Simulation summary

Ta2TiCN2 (Pm); DFT-PBEsol; mean density of states in a window of roughly ±0.4 eV centred on EF: 0.394 states/eV per atom
HfTiTaNbN4 (P2), 2 + 2 superlattice; LAK; mean density of states in a window of roughly ±0.4 eV centred on EF: 0.380 states/eV per atom
SrNaInHg (P4/nmm), 1 + 1 superlattice; r2SCAN+SOC; mean density of states in a window of roughly ±0.4 eV centred on EF: 0.553 states/eV per atom
cadmium zinc nitride Cd2ZnN2 (I4/mmm); DFT-PBEsol; mean density of states in a window of roughly ±0.4 eV centred on EF: 0.096 states/eV per atom